- homogeneous gas reaction in which TaHI₄ and BH₃ swap ligands to yield TaH₂I₃ and BH₂I: r2SCAN-D4//ωB97X-D3(BJ) (remark: not checked against measurements) enthalpy of reaction at 298 K 56.5 kJ mol⁻¹
- indium monophosphide, pair made of a C-on-P substitution and a C-on-P substitution, lowest-energy configuration for each charge state: DD-r2SCAN (remark: the pair may not be bound) ΔV_rel (q = -2, EF = EV) -42.6 Å³, relaxation volume for q = -2, EF at the CBM -70.7 Å³, lower bound over defect orientations of the formation energy change per unit tensile biaxial strain in the (001) plane, charge -2, Fermi level at VBM 167 meV/%, maximum dE_f/dε over defect orientations for biaxial tensile strain in the (001) plane, q = -2, EF at the VBM 183 meV/%, dE_f/dε for uniaxial stress ∥ [110] (ε > 0 in tension, q = -2, EF = E_VBM, min. over orientations) 82 meV/%, max. dE_f/dε over orientations (uniaxial stress ∥ [110], tensile ε > 0, q = -2, EF = E_VBM) 99 meV/%